Calculated properties

Sr3Sn2O7(100) with a HfIr3(110) overlayer, coincidence cell 2 by r2SCAN+rVV10 (remark: this method failed a lab check: work of separation) → work of separation 1.32 J/m²
P6/mmm NbB2(11-20) on Pnma Ca2GeO4(100) by r2SCAN+rVV10 → shortest distance across 2.29 Å, interface dipole 3.30 eV
silicon ditelluride (01-11)/AlGaN2(100) [wurtzite (11-20)] contact by r2SCAN+rVV10 with HSE06 band edges (remark: this method failed a lab check: a barrier's change between two metals on one substrate) → electron barrier 1.98 eV, hole barrier 2.41 eV
bilayer with gallium(II) sulfide on top of tin diselenide by r2SCAN+rVV10 with HSE06 band edges → electron barrier from the lower sheet into the upper 1.52 eV
film of silica(101) [P41212] on ZnPtF6(01-12) by r2SCAN+rVV10 with HSE06 band edges → valence offset (film less substrate) 0.110 eV, conduction offset (film less substrate) 3.40 eV
copper indium sulfide (110) with a lanthanum gallate (001) overlayer, coincidence cell 2 by r2SCAN+rVV10 → work of separation 1.27 J/m², shortest distance across 2.15 Å, interface dipole -0.650 eV
bismuth(0001)/zirconium triselenide monolayer contact by r2SCAN+rVV10 with HSE06 band edges (remark: the sheet didn't stay whole; this method failed a lab check: a barrier's change between two contacts, against spectra) → electron barrier 0.872 eV, hole barrier 0.352 eV
tantalum disilicide (10-11) with a lithium(110) overlayer, coincidence cell 4 by r2SCAN+rVV10 → work of separation 2.21 J/m², shortest distance across 2.43 Å, contact potential -1.78 eV
CaGeN2(001) with a Zr5Ge3(10-10) overlayer by r2SCAN+rVV10 (remark: this method failed a lab check: work of separation) → work of separation 3.30 J/m²
InGaSb2(100) [zincblende (110)] with a rubidium auride (110) overlayer by r2SCAN+rVV10 → work of separation 0.621 J/m², shortest distance across 2.49 Å, interface dipole -2.27 eV
aluminum niobate (110) with a barium metaniobate (010) overlayer by r2SCAN+rVV10 → work of separation 1.26 J/m², shortest distance across 1.93 Å, interface dipole -0.703 eV
film of IGZO(11-20) on PZT 50/50 (110) [perovskite (100)] by r2SCAN+rVV10 with HSE06 band edges → valence offset (film less substrate) -0.692 eV
zinc orthostannate (001) [spinel (100)] with a zinc aluminum telluride (100) overlayer by r2SCAN+rVV10 → work of separation 0.224 J/m², shortest distance across 1.99 Å, interface dipole 0.308 eV
film of rubidium azide (100) on LaCuO2(01-12) by r2SCAN+rVV10 with HSE06 band edges → valence offset (film less substrate) -1.08 eV, conduction offset (film less substrate) 0.660 eV
CaMg5Zn2 (Immm), (100) surface by DFT-r2SCAN → work function 3.27 eV
InGaAs2(100) [zincblende (110)] with a Sr3GeO(100) overlayer by r2SCAN+rVV10 → work of separation 1.29 J/m², shortest distance across 2.56 Å, interface dipole -2.68 eV
BaPt/a-Al2O3 gate stack by DFT-r2SCAN (remark: a learned potential made the glass) → work function of the parted electrode 2.19 eV, unrelaxed work of separation 1.48 J/m²
silver(100) with an AuZn(110) overlayer, coincidence cell 4 by r2SCAN+rVV10 → work of separation 2.15 J/m², shortest distance across 2.56 Å, contact potential 0.594 eV
gallium arsenide (110) with a Th2N2Te(101) overlayer, coincidence cell 2 by r2SCAN+rVV10 → work of separation 0.593 J/m², shortest distance across 1.91 Å, interface dipole -1.48 eV
film of scandium disilicate (010) on beryllium oxide (10-10) by r2SCAN+rVV10 with HSE06 band edges → valence offset (film less substrate) -0.241 eV, conduction offset (film less substrate) -3.45 eV
LuNiSb(110) with a niobium diselenide (0001) overlayer by r2SCAN+rVV10 → shortest distance across 2.37 Å, interface dipole 2.07 eV
In0.5Ga0.5P/In0.125Al0.5Ga0.375As0.75P0.25, coherently strained to (001)-oriented GaAs by HSE06 + spin-orbit coupling → electron barrier from the first layer into the second 0.138 eV, hole barrier from the first layer into the second -0.127 eV, calculated first layer's gap 1.94 eV, calculated second layer's gap 1.95 eV
zinc orthostannate (010) [spinel (110)] with a Ba2Nb5O9(001) overlayer by r2SCAN+rVV10 (remark: this method failed a lab check: work of separation) → work of separation 2.18 J/m²
Si2C2H3Cl5 (P-1) by GW (G₀W₀@r2SCAN) → calculated band gap 8.16 eV
calcium orthostannate (101) with a rhodium silicide (110) overlayer, coincidence cell 2 by r2SCAN+rVV10 (remark: this method failed a lab check: work of separation) → work of separation 1.62 J/m²
iron rhodium (100)/potassium manganese fluoride (100) contact by r2SCAN+rVV10 with HSE06 band edges (remark: this method failed a lab check: a barrier's change between two metals on one substrate) → electron barrier 2.55 eV, hole barrier 2.53 eV
cubic zinc sulfide (110) with a Si3Ge(112) [diamond structure (110)] overlayer by r2SCAN+rVV10 → work of separation 2.00 J/m², shortest distance across 2.25 Å, interface dipole 0.467 eV
monolayer phosphorene on HfSiS by r2SCAN+rVV10 → unrelaxed work of separation 0.306 J/m², spacing 3.35 Å, work function of the contact 4.75 eV, change of vacuum level on adding the sheet -0.0200 eV
indium arsenide (110) with a magnesium fluoride (110) overlayer by r2SCAN+rVV10 → work of separation 0.295 J/m², shortest distance across 2.42 Å, interface dipole -0.145 eV
bismuth(0001) with a tin(110) overlayer, coincidence cell 3 by r2SCAN+rVV10 → work of separation 0.563 J/m², shortest distance across 3.07 Å, contact potential 0.406 eV
film of selenium(10-10) on potassium magnesium fluoride (110) by r2SCAN+rVV10 with HSE06 band edges → valence offset (film less substrate) 5.19 eV, conduction offset (film less substrate) -3.04 eV
bilayer with zirconium nitride iodide on top of MoTeSe by r2SCAN+rVV10 with HSE06 band edges (remark: this method failed a lab check: barrier for holes) → hole barrier from the lower sheet into the upper -0.368 eV